{"formula": "Pb3Ge5", "sg": "R3m", "xc": "WC", "density of states N(E) averaged over approximately E_F ± 0.2 eV [states/eV per atom]": 0.376}
{"formula": "NbAg2", "sg": "Immm", "xc": "PBEsol", "density of states N(E) averaged over approximately E_F ± 0.2 eV [states/eV per atom]": 0.551, "modulus of rigidity (Hill average) [GPa]": 39.62, "aggregate Young's modulus Y (VRH) [GPa]": 109.7, "ν_VRH": 0.384, "polycrystalline longitudinal sound velocity [km s⁻¹]": 4.543, "aggregate shear-wave velocity V_S [km s⁻¹]": 1.970}
{"formula": "CoPt2Pd3", "sg": "R32", "xc": "r²SCAN", "density of states N(E) averaged over approximately E_F ± 0.2 eV [states/eV per atom]": 1.026, "spin polarisation of the electronic states near the Fermi level [%]": -65.14, "highest spin moment of any atom [Bohr magnetons]": 2.297}
{"formula": "Cr4Mo3", "sg": "C2/m", "case": "+1.5% (001) biaxial strain", "xc": "r²SCAN", "density of states N(E) averaged over approximately E_F ± 0.2 eV [states/eV per atom]": 0.694, "strain energy [meV atom⁻¹]": 8.538, "mean in-plane stress σ_∥ (positive = tensile) [GPa]": 6.788}